Mn3Rh (space group Pm-3m), +2.25% biaxial strain in the (001) plane, other dimensions held
functional: HSE06
remark: doubtful
lowest optical phonon at the zone centre (negative if imaginary): 212.5 cm⁻¹

Cu2GeSTe2 (space group Imm2, #44)
functional: HSE06
lowest optical phonon at the zone centre (negative if imaginary): 44.01 cm⁻¹

Cs2GeCl5Br (space group I4mm, #107), uniaxial [110] strain of +1.6%
functional: GGA-PBEsol
lowest optical phonon at the zone centre (negative if imaginary): 43.22 cm⁻¹

ordered In0.25Ga0.5Al0.25P (space group P-42m, #111)
functional: MACE-MPA-0 (machine-learned potential)
lowest optical phonon at the zone centre (negative if imaginary): 77.31 cm⁻¹

Cu3Sn (space group P63/mmc), +2.25% shear strain between [1-100] and [11-20]
functional: GGA-PBEsol
lowest optical phonon at the zone centre (negative if imaginary): 84.85 cm⁻¹

HfPtAl (space group P63/mmc)
functional: r²SCAN
lowest optical phonon at the zone centre (negative if imaginary): -49.97 cm⁻¹

NiPtSn2 (space group P-3m1)
functional: GGA-PBEsol
lowest optical phonon at the zone centre (negative if imaginary): 119.8 cm⁻¹

CsNbO3 (space group R3m, #160)
functional: vdW-DF2
lowest optical phonon at the zone centre (negative if imaginary): 141.8 cm⁻¹

Zr2TiZn (space group P4/mmm, #123)
functional: GGA-PBEsol
lowest optical phonon at the zone centre (negative if imaginary): 121.4 cm⁻¹

PbBrI (space group R-3m, #166)
functional: LDA
lowest optical phonon at the zone centre (negative if imaginary): 18.29 cm⁻¹

GePbSi2C3Sn (space group Cm, #8)
functional: PET-MAD-S 1.6 (machine-learned potential)
lowest optical phonon at the zone centre (negative if imaginary): 96.95 cm⁻¹

Ca3ZnO4 (space group I4/mmm, #139)
functional: GGA-PBEsol
lowest optical phonon at the zone centre (negative if imaginary): -131.9 cm⁻¹

ordered Zn0.8Hg0.2Te (space group R3m, #160)
functional: GGA-PBEsol
lowest optical phonon at the zone centre (negative if imaginary): 20.64 cm⁻¹

AuAsO2 (space group P2_1/m, #11), (001) biaxial strain, ε = -1.6%
functional: GGA-PBEsol
lowest optical phonon at the zone centre (negative if imaginary): 61.19 cm⁻¹
mean electronic relative permittivity: 8.440
long-wavelength refractive index (mean over directions): 2.905

Nb5Ga (space group Cmmm, #65)
functional: r²SCAN
lowest optical phonon at the zone centre (negative if imaginary): 100.2 cm⁻¹

MgHfIrGa (space group F-43m)
functional: r²SCAN
lowest optical phonon at the zone centre (negative if imaginary): 136.6 cm⁻¹
mean electronic relative permittivity: 17.24
long-wavelength refractive index (mean over directions): 4.152
birefringence (extraordinary less ordinary index): 0.000

rock-salt SrO, uniaxial [111] strain of -2.4%
functional: LDA
lowest optical phonon at the zone centre (negative if imaginary): 220.4 cm⁻¹
mean electronic relative permittivity: 3.882
long-wavelength refractive index (mean over directions): 1.970
birefringence (extraordinary less ordinary index): -0.010
experimental value: unstrained SrO (Fm-3m): refractive index 1.871 (at 589 nm); unstrained SrO (rocksalt, Fm-3m): electronic permittivity 3.46

Rb3Al2GaBi3H3 (space group R3, #146), uniaxial strain ∥ [1-100]: +3%, transverse dimensions constant
functional: SevenNet-0+D3(BJ) (machine-learned potential)
lowest optical phonon at the zone centre (negative if imaginary): 41.85 cm⁻¹

ScNbFe4 (space group F-43m, #216)
functional: GGA-PBEsol
lowest optical phonon at the zone centre (negative if imaginary): 164.2 cm⁻¹

B19 MoPt, (010) biaxial strain, ε = -0.8%
functional: r²SCAN
lowest optical phonon at the zone centre (negative if imaginary): 96.61 cm⁻¹

Si3Ge2Sn (space group I-4m2, #119), at 3 GPa
functional: GGA-PBEsol
lowest optical phonon at the zone centre (negative if imaginary): 55.40 cm⁻¹
mean lattice thermal conductivity at 300 K: 21.50 W/(m K)
lattice thermal conductivity across the c axis at 300 K: 25.30 W/(m K)
mean lattice thermal conductivity at 300 K with a single isotope of each element: 23.49 W/(m K)

ordered CuTlS0.5Te1.5 (space group C2, #5)
functional: r²SCAN
lowest optical phonon at the zone centre (negative if imaginary): 40.71 cm⁻¹

GaAl2N3 (space group P-3m1), +2.4% shear strain between [0001] and [1-100]
functional: GGA-PBEsol
lowest optical phonon at the zone centre (negative if imaginary): 158.1 cm⁻¹
mean lattice thermal conductivity at 300 K: 19.24 W/(m K)
lattice thermal conductivity across the c axis at 300 K: 20.87 W/(m K)
lattice thermal conductivity along the c axis at 300 K: 15.98 W/(m K)
mean lattice thermal conductivity at 300 K with a single isotope of each element: 19.36 W/(m K)

Mg3ZnSe4 (space group Cmmm)
functional: SevenNet-0 (machine-learned potential)
lowest optical phonon at the zone centre (negative if imaginary): 57.70 cm⁻¹